- (110) ScAg2Al surface (#225), 4.6 Å film: DFT-PBEsol average distance from each atom to its closest neighbor 2.737 Å, vertical distance between the film's topmost and bottommost nuclei 2.422 Å, min. internuclear distance 2.724 Å